1. TaNb2CN2 (space group Pm, monoclinic): PBE E_mix (ref. Ta3CN2 and Nb3CN2, both Amm2) -7.051 meV per atom